Computed values

CHCCHCO* on Rh(111) by rev-vdW-DF2 -> shortest C–Rh bond length between adsorbate and surface 1.97 angstrom, shortest O–Rh bond length between adsorbate and surface 2.15 angstrom, C-H bond length of the adsorbed species 1.10 angstrom, longest C-C bond length in the adsorbate 1.46 angstrom, C-O bond length of the adsorbed species 1.29 angstrom